| Compound | Space group | Case | Method | Substitution energy [eV] |
|---|---|---|---|---|
| Be1 Se2 Zn1 | Pna2₁ | Bi-on-Se substitution (site 1 of 2), 1 in every 16 substituted | hybrid DFT (HSE06) | 3.73 |